DFT results

Q: What does HSEsol give for Ta18RhLi17O36 in P-3m1, no. 164 (remark: the magnetic order is undecided)?
A: The largest atomic moment is 1.49 μB and the magnetisation is 0.03 T.

Q: What does r²SCAN give for a Ru4MnHf5(001) slab in P4/mmm, no. 123?
A: The surface energy is 1.89 J/m².

Q: What does r²SCAN give for AlNb2B6 in P6/mmm, no. 191?
A: The volume is 9.0 Å³ per atom.

Task: estimate the r²SCAN result for a GaNiHf(10-11) slab in P-62m, no. 189 (spin-unpolarized).
Answer: surface energy 2.10 J/m²

Q: What does HSE06 give for ordered Sr0.8Ca0.2Cl2 in Immm, no. 71?
A: The net magnetic moment is 0.00 μB per atom.

Task: estimate the r²SCAN result for CuZn2InSe4 in I-4.
Answer: formation energy -0.70 eV per atom

Q: What does r²SCAN give for Ta3CoBi12O28 in P1, no. 1?
A: The volume is 14.5 Å³ per atom.

Task: estimate the the study of a defect (r²SCAN+rVV10, against HSE06's band edges) result for a Mg interstitial defect in In7Te10 in R32, no. 155.
Answer: defect's formation energy in mid-gap, under the growth that favours it 0.46 eV and interstitial's formation energy in mid-gap, from its element -1.32 eV